Calculated properties

r²SCAN+rVV10 run on Mg:Hf₀.₅Zr₀.₅O₂ in the antipolar Pbca phase, 3.12 cation% Mg, with compensating V_O on 1.56% of O sites, cell and ions relaxed to zero stress, single Zr₁₆Hf₁₅MgO₆₃ SQS cell finished: effective coordination number (ECN) of Mg = 5.9, mean interatomic distance from Mg to its bonded neighbors = 2.128 Å, effective coordination number (ECN) of Hf = 6.7, mean interatomic distance from Hf to its bonded neighbors = 2.127 Å, effective coordination number (ECN) of Zr = 6.8, mean interatomic distance from Zr to its bonded neighbors = 2.148 Å
r²SCAN+rVV10 run on Mg-substituted polar orthorhombic ZrO₂ with Mg on 3.12% of cation sites and 1.56% of the O sites vacant to compensate it, lattice-matched to the polar phase's (111) plane under 0% biaxial strain, own minimum-energy orientation, cation disorder from a single Zr₃₁MgO₆₃ SQS finished: effective coordination number (ECN) of Mg = 5.5, mean interatomic distance from Mg to its bonded neighbors = 2.106 Å, effective coordination number (ECN) of Zr = 6.7, mean interatomic distance from Zr to its bonded neighbors = 2.143 Å, effective coordination number (ECN) of O = 3.4, mean interatomic distance from O to its bonded neighbors = 2.142 Å
r²SCAN+rVV10 run on tetragonal (P42/nmc) HfO2 with Mg on 3.12% of the cation sites and compensating vacancies on 1.56% of the O sites, clamped to the polar phase's (001) plane at -1% biaxial strain, in its own lowest orientation, one quasi-random Hf31MgO63 cell (remark: the tetragonal cell is distorted, and is tetragonal only on average) finished: effective coordination number (ECN) of Mg = 4.9, mean interatomic distance from Mg to its bonded neighbors = 2.073 Å, effective coordination number (ECN) of Hf = 6.6, mean interatomic distance from Hf to its bonded neighbors = 2.125 Å, effective coordination number (ECN) of O = 3.4, mean interatomic distance from O to its bonded neighbors = 2.127 Å
r²SCAN+rVV10 run on (Mg, Ta) co-doped anatase TiO₂ (1 Mg_Ti + 2 Ta_Ti in 16 f.u.), lowest-energy configuration in the search, zero-stress geometry, symmetry P-4m2 (remark: not checked against measurements) finished: ECN of Mg = 5.7, largest Mg displacement magnitude u_max from ideal positions = 0.00 Å, ⟨Ta–X⟩ bond length = 1.969 Å, min. Ta bond length = 1.923 Å, ECN of Ta = 5.9, largest Ta displacement magnitude u_max from ideal positions = 0.04 Å
r²SCAN+rVV10 run on Mg-doped wurtzite ZnO with Mg on 66.7% of cation sites, (0001) film, ε_xx = ε_yy = -3%, single SQS cell (Mg₃₂Zn₁₆O₄₈) finished: effective coordination number (ECN) of Mg = 4.0, mean interatomic distance from Mg to its bonded neighbors = 1.944 Å, effective coordination number (ECN) of Zn = 4.0, mean interatomic distance from Zn to its bonded neighbors = 1.958 Å, effective coordination number (ECN) of O = 4.0, mean interatomic distance from O to its bonded neighbors = 1.948 Å
r²SCAN+rVV10 run on Mg-substituted polar orthorhombic Hf₀.₅Zr₀.₅O₂ with Mg on 3.12% of cation sites and 1.56% of the O sites vacant to compensate it, lattice-matched to the polar phase's (111) plane under +3% biaxial strain, own minimum-energy orientation, cation disorder from a single Zr₁₆Hf₁₅MgO₆₃ SQS finished: effective coordination number (ECN) of Mg = 5.2, mean interatomic distance from Mg to its bonded neighbors = 2.121 Å, effective coordination number (ECN) of Hf = 6.5, mean interatomic distance from Hf to its bonded neighbors = 2.138 Å, effective coordination number (ECN) of Zr = 6.4, mean interatomic distance from Zr to its bonded neighbors = 2.151 Å
r²SCAN+rVV10 run on polar orthorhombic (Pca21) Hf0.5Zr0.5O2 with Mg on 9.38% of the cation sites and compensating vacancies on 4.69% of the O sites, stress-free, one quasi-random Zr15Hf14Mg3O61 cell finished: effective coordination number (ECN) of Mg = 5.2, mean interatomic distance from Mg to its bonded neighbors = 2.090 Å, effective coordination number (ECN) of Hf = 6.3, mean interatomic distance from Hf to its bonded neighbors = 2.115 Å, effective coordination number (ECN) of Zr = 6.6, mean interatomic distance from Zr to its bonded neighbors = 2.139 Å
r²SCAN+rVV10 run on monoclinic (P21/c) ZrO2 with Mg on 3.12% of the cation sites and Mo on 3.12% of the cation sites, stress-free, one quasi-random Zr30MgMoO64 cell finished: effective coordination number (ECN) of Mg = 6.0, mean interatomic distance from Mg to its bonded neighbors = 2.140 Å, effective coordination number (ECN) of Zr = 6.7, mean interatomic distance from Zr to its bonded neighbors = 2.138 Å, effective coordination number (ECN) of Mo = 5.9, mean interatomic distance from Mo to its bonded neighbors = 1.956 Å
r²SCAN+rVV10 run on Mg,W-codoped polar orthorhombic Hf₀.₅Zr₀.₅O₂ (Pca2₁) with 3.12% Mg and 3.12% W on the cation sites, cell and ions relaxed to zero stress, single Hf₁₅Zr₁₅MgWO₆₄ SQS cell finished: effective coordination number (ECN) of Mg = 6.3, mean interatomic distance from Mg to its bonded neighbors = 2.160 Å, effective coordination number (ECN) of Hf = 6.7, mean interatomic distance from Hf to its bonded neighbors = 2.129 Å, effective coordination number (ECN) of Zr = 6.7, mean interatomic distance from Zr to its bonded neighbors = 2.141 Å
r²SCAN+rVV10 run on Mg/Hf co-substituted wurtzite Al₀.₇₅Sc₀.₂₅N with cation-site fractions of 8.33% Mg and 8.33% Hf, cell and ions relaxed to zero stress, single Al₂₈Sc₁₂Hf₄Mg₄N₄₈ SQS cell finished: effective coordination number (ECN) of Mg = 3.9, mean interatomic distance from Mg to its bonded neighbors = 2.072 Å, effective coordination number (ECN) of N = 3.8, mean interatomic distance from N to its bonded neighbors = 1.957 Å
r²SCAN+rVV10 run on Mg-doped, O-deficient tetragonal ZrO₂ (P42/nmc) with Mg on 3.12% of cation sites and compensating vacancies on 1.56% of O sites, cell and ions relaxed to zero stress, single Zr₃₁MgO₆₃ SQS cell finished: effective coordination number (ECN) of Mg = 4.9, mean interatomic distance from Mg to its bonded neighbors = 2.092 Å, effective coordination number (ECN) of Zr = 6.7, mean interatomic distance from Zr to its bonded neighbors = 2.155 Å, effective coordination number (ECN) of O = 3.4, mean interatomic distance from O to its bonded neighbors = 2.154 Å
r²SCAN+rVV10 run on polar orthorhombic (Pca21) HfO2 with Mg on 9.38% of the cation sites and compensating vacancies on 4.69% of the O sites, stress-free, one quasi-random Hf29Mg3O61 cell finished: effective coordination number (ECN) of Mg = 5.2, mean interatomic distance from Mg to its bonded neighbors = 2.089 Å, effective coordination number (ECN) of Hf = 6.5, mean interatomic distance from Hf to its bonded neighbors = 2.120 Å, effective coordination number (ECN) of O = 3.4, mean interatomic distance from O to its bonded neighbors = 2.118 Å
r²SCAN+rVV10 run on rock salt ZnO with Mg on 75% of the cation sites, stress-free, one quasi-random Mg36Zn12O48 cell finished: effective coordination number (ECN) of Mg = 6.0, mean interatomic distance from Mg to its bonded neighbors = 2.100 Å, effective coordination number (ECN) of Zn = 6.0, mean interatomic distance from Zn to its bonded neighbors = 2.122 Å, effective coordination number (ECN) of O = 6.0, mean interatomic distance from O to its bonded neighbors = 2.105 Å
r²SCAN+rVV10 run on monoclinic (P21/c) Hf0.5Zr0.5O2 with Mg on 6.25% of the cation sites and compensating vacancies on 3.12% of the O sites, clamped to the polar phase's (111) plane at 0% biaxial strain, in its own lowest orientation, one quasi-random Hf15Zr15Mg2O62 cell (remark: the monoclinic phase is strongly distorted) finished: effective coordination number (ECN) of Mg = 5.0, mean interatomic distance from Mg to its bonded neighbors = 2.090 Å, effective coordination number (ECN) of Hf = 6.2, mean interatomic distance from Hf to its bonded neighbors = 2.116 Å, effective coordination number (ECN) of Zr = 6.2, mean interatomic distance from Zr to its bonded neighbors = 2.133 Å
r²SCAN+rVV10 run on Mg/Zr co-substituted wurtzite Al₀.₇₅Sc₀.₂₅N with cation-site fractions of 8.33% Mg and 8.33% Zr, cell and ions relaxed to zero stress, single Al₂₈Sc₁₂Zr₄Mg₄N₄₈ SQS cell finished: effective coordination number (ECN) of Mg = 3.9, mean interatomic distance from Mg to its bonded neighbors = 2.073 Å, effective coordination number (ECN) of N = 3.7, mean interatomic distance from N to its bonded neighbors = 1.959 Å
r²SCAN+rVV10 run on Mg-substituted polar orthorhombic HfO₂ with Mg on 6.25% of cation sites and 3.12% of the O sites vacant to compensate it, (111) film, ε_xx = ε_yy = +2%, single SQS cell (Hf₃₀Mg₂O₆₂) finished: effective coordination number (ECN) of Mg = 4.8, mean interatomic distance from Mg to its bonded neighbors = 2.067 Å, effective coordination number (ECN) of Hf = 6.5, mean interatomic distance from Hf to its bonded neighbors = 2.133 Å, effective coordination number (ECN) of O = 3.4, mean interatomic distance from O to its bonded neighbors = 2.131 Å